Calculated properties

The reaction SiHCl3(g) → SiHCl2* + Cl* (dissociative adsorption) at neighbouring atoms of two dimers in one row (bare Si and bare Si) on otherwise H-covered Si(001)-2×1 (2.36 nm² cell) was studied in r²SCAN+rVV10, where its length of the newly formed Si-Si bond in the product equals 2.34 Å and its Cl-Si bond length of the newly formed bond in the product equals 2.09 Å.
The reaction SiH2(g) + H* → SiH3* (insertion in a surface bond) at a surface Si atom on H-covered Si0.5Ge0.5(001) 2×1 surface, epitaxially strained by −2.0% to match Si (cell cross-section 2.36 nm² parallel to the surface) was studied in r²SCAN+rVV10 (remark: one random arrangement of the alloy), where its length of the newly formed Si-Si bond in the product equals 2.33 Å and its Si-H bond length of the newly formed bond in the product equals 1.49 Å.
The reaction SiCl2(g) → SiCl2* (addition to dangling bonds; one Si atom bonds to the bare site) at a bare Si atom at a step's edge on otherwise H-passivated 4H-SiC(000-1) surface with bilayer-high steps (H on an adjacent Si, 2.62 nm² surface cell) was studied in r²SCAN+rVV10, where its length of the newly formed Si-Si bond in the product equals 2.44 Å.
Within r²SCAN+rVV10, the reaction Si2H6(g) → Si2H5* + H* (dissociative adsorption) at the two atoms of one dimer (bare Si and bare Si) on clean Si0.75Ge0.25(001)-2×1, strained to the lattice of Si (−1.0%) (2.36 nm² cell) (remark: one random arrangement of the alloy) is found to have a length of the newly formed Si-Si bond in the product of 2.34 Å and a H-Si bond length of the newly formed bond in the product of 1.49 Å.